Sn3PbO4, isolated sheet, +1.2% uniaxial strain along the shortest lattice vector; LDA (remark: doubtful); ionization energy: 4.9 eV